NbSe2H [R3m, #160], on the lattice of NbS2H / HSE06+D3(BJ) / theoretical electronic band gap: 1.1 eV